1. MgBeSe₂ in I4̄2d, no. 122, temperature: 300, mass of: Be, mass: 70.0: Boltzmann equation in the hybrid HSE06, with Be's mass set to 70 share of the lattice thermal conductivity that is tunnelling between modes at 300 K by the Boltzmann equation in HSE06, with one element's mass changed 1.27 %, share of the heat-carrying phonons' scattering that is by four-phonon collisions at 300 K by the Boltzmann equation in HSE06, with one element's mass changed 7.4 %, free path beyond which half of the heat is carried at 300 K by the Boltzmann equation in HSE06, with one element's mass changed 102.9 nm, lattice thermal conductivity along a at 300 K by the Boltzmann equation in HSE06, with one element's mass changed 14.59 W/(m K), lattice thermal conductivity along b at 300 K by the Boltzmann equation in HSE06, with one element's mass changed 14.59 W/(m K), lattice thermal conductivity along c at 300 K by the Boltzmann equation in HSE06, with one element's mass changed 13.94 W/(m K)
2. Si₃C in P4̄m2, no. 115, (111) slab: r2SCAN surface energy 1.1 J/m2
3. Ag₂CuSbSe₄ in I4̄2m, no. 121: HSE06 with spin-orbit coupling band gap by HSE06 with spin-orbit coupling 0.00 eV
4. Cd2Zn2Te3S in C2: phonons at Γ and the response to a field (r2SCAN+rVV10) static permittivity, as AMSET was given it 10.5, polar phonon's effective energy 25 meV
5. BiIrO₄ in P2₁/c, no. 14: r2SCAN+DMFT at 600 K resistivity's change with a tenth of the assumed scattering rate 61 %
6. HgTi₂O₅ in Cmcm, no. 63: HSE06, of the electrons alone, at long wavelengths birefringence 0.076, refractive index 1.952
7. Ag₂ZnIn₂S₅ in Cm, no. 8: r2SCAN lattice thermal conductivity along a at 300 K by the Boltzmann equation in r2SCAN 1.22 W/(m K), lattice thermal conductivity along b at 300 K by the Boltzmann equation in r2SCAN 1.85 W/(m K), lattice thermal conductivity along c at 300 K by the Boltzmann equation in r2SCAN 1.01 W/(m K), free path beyond which half of the heat is carried at 300 K by the Boltzmann equation in r2SCAN 18.3 nm, mean lattice thermal conductivity with one isotope of each element at 300 K by the Boltzmann equation in r2SCAN 1.38 W/(m K), share of the heat-carrying phonons' scattering that is by four-phonon collisions at 300 K by the Boltzmann equation in r2SCAN 31.5 %
8. CuBe₂GaSe₄ in I4̄, no. 82: r2SCAN+rVV10 bulk modulus 78 GPa